With HSE06 (partly with r2SCAN force constants) + T-matrix and Boltzmann transport, we obtain for W in an interstitial position (W_{i}) in 4H-SiC (4H polytype, neutral charge state, defect concentration 1 × 10²⁰ cm⁻³) (remark: the same calculation in r2SCAN missed its lab check; from a small supercell, whose images affect the defect strongly) a mode-averaged phonon-defect scattering rate at 2 THz with only the interatomic force constants (IFCs) perturbed of 0.17 ns⁻¹, a mode-averaged phonon-defect scattering rate at 3 THz with only the interatomic force constants (IFCs) perturbed of 0.98 ns⁻¹, a mode-averaged phonon-defect scattering rate at 4 THz with only the interatomic force constants (IFCs) perturbed of 4.0 ns⁻¹, a mode-averaged phonon-defect scattering rate at 6 THz with only the interatomic force constants (IFCs) perturbed of 93 ns⁻¹, a mode-averaged phonon-defect scattering rate at 8 THz with only the interatomic force constants (IFCs) perturbed of 170 ns⁻¹ and a mode-averaged phonon-defect scattering rate at 12 THz with only the interatomic force constants (IFCs) perturbed of 210 ns⁻¹. Calculations on P on O's site in β-Ga2O3 (C2/m) (threefold (two tetrahedral Ga neighbors) O site, charge -1, P relaxed off the site, no free-carrier scattering, 1e20 defects/cm³) with PBEsol (partly with r2SCAN force constants) + T-matrix and Boltzmann transport (remark: the same calculation in r2SCAN missed its lab check on dopants that give free carriers; the defect's scattering is probably a little low) yield a mode-averaged phonon-defect scattering rate at 1.5 THz with only the interatomic force constants (IFCs) perturbed of 9.3 ns⁻¹, a mode-averaged phonon-defect scattering rate at 2 THz with only the interatomic force constants (IFCs) perturbed of 64 ns⁻¹, a mode-averaged phonon-defect scattering rate at 3 THz with only the interatomic force constants (IFCs) perturbed of 100 ns⁻¹, a mode-averaged phonon-defect scattering rate at 4 THz with only the interatomic force constants (IFCs) perturbed of 96 ns⁻¹ and a mode-averaged phonon-defect scattering rate at 6 THz with only the interatomic force constants (IFCs) perturbed of 98 ns⁻¹. With PBEsol (partly with r2SCAN force constants) + T-matrix and Boltzmann transport, we obtain for N in an interstitial position (N_{i}) in cubic diamond (C) (defects of charge -1 at 1 × 10²⁰ cm⁻³, no scattering by free electrons or holes) (remark: the same calculation in r2SCAN missed its lab check on dopants that give free carriers; from a small supercell, whose images affect the defect strongly) a mode-averaged phonon-defect scattering rate at 4 THz with only the interatomic force constants (IFCs) perturbed of 0.10 ns⁻¹, a mode-averaged phonon-defect scattering rate at 6 THz with only the interatomic force constants (IFCs) perturbed of 0.60 ns⁻¹, a mode-averaged phonon-defect scattering rate at 8 THz with only the interatomic force constants (IFCs) perturbed of 2.9 ns⁻¹, a mode-averaged phonon-defect scattering rate at 12 THz with only the interatomic force constants (IFCs) perturbed of 18 ns⁻¹, a mode-averaged phonon-defect scattering rate at 16 THz with only the interatomic force constants (IFCs) perturbed of 80 ns⁻¹ and a mode-averaged phonon-defect scattering rate at 24 THz with only the interatomic force constants (IFCs) perturbed of 80 ns⁻¹. With HSE06 (partly with r2SCAN force constants) + T-matrix and Boltzmann transport, we obtain for substitutional Gd (Gd_{Si}) in diamond cubic Si (1×10²⁰ cm⁻³ defects in the +1 charge state, Gd displaced from the lattice site on relaxation, without phonon–carrier scattering) (remark: the same calculation in r2SCAN missed its lab check on dopants that give free carriers; from a small supercell, whose images affect the defect strongly) a mode-averaged phonon-defect scattering rate at 1 THz with only the interatomic force constants (IFCs) perturbed of 0.35 ns⁻¹, a mode-averaged phonon-defect scattering rate at 1.5 THz with only the interatomic force constants (IFCs) perturbed of 1.9 ns⁻¹, a mode-averaged phonon-defect scattering rate at 2 THz with only the interatomic force constants (IFCs) perturbed of 8.7 ns⁻¹, a mode-averaged phonon-defect scattering rate at 3 THz with only the interatomic force constants (IFCs) perturbed of 76 ns⁻¹, a mode-averaged phonon-defect scattering rate at 4 THz with only the interatomic force constants (IFCs) perturbed of 190 ns⁻¹ and a mode-averaged phonon-defect scattering rate at 6 THz with only the interatomic force constants (IFCs) perturbed of 140 ns⁻¹.